Computed values

vanadium carbide V<sub>4</sub>C (I4<sub>1</sub>/amd, #141) / SOGGA / density of electronic states g(E) within roughly 0.2 eV on either side of the Fermi level: 0.666 states/eV per atom
ordered SnS<sub>0.25</sub>Te<sub>0.75</sub> (R-3m, #166), -1% uniaxial strain along [11-20] / PET-OMAD-S (machine-learned potential) (remark: without LO-TO splitting) / top zone-centre optical mode: 181 cm⁻¹
ZrSn2Se6 (C2/m) / r²SCAN+D3(BJ) / lowest zone-centre optic mode frequency (negative when imaginary): 24.68 cm⁻¹
FrLuSe2 (R-3m) / r2SCAN / a-axis length: 4.176 Å / lattice parameter c: 25.49 Å / ρ<sub>calc</sub>: 7.194 g/cm^3 / avg. NN distance r<sub>NN</sub>: 3.046 Å / shortest bond length from Lu to its first coordination sphere: 2.847 Å / d<sub>max</sub> from Lu to its first coordination shell: 2.847 Å
ZrPbTe (P4/nmm) / r2SCAN (remark: doubtful: it includes the strain energy of another functional's geometry) / heat of formation: -0.61 eV atom⁻¹
ordered ScNi<sub>4</sub>Al<sub>0.5</sub>In<sub>0.5</sub> (Immm, #71) / WC / computed band gap E<sub>g</sub>: 0.00 eV
lanthanum lithium fluoride LaLi<sub>5</sub>F<sub>8</sub> (I-4m2, #119) / r²SCANh+SOC / computed lowest direct band-gap energy E<sub>dir</sub>: 9.329 eV
Hf-Rh-Pd-Cu compound HfRhPdCu (Pmmm, #47) / PBEsol / lowest zone-centre optic mode frequency (negative when imaginary): 124.1 cm⁻¹ / λ<sub>ep</sub>: 0.099 / electronic mean free path at T = 300 K: 34.04 nm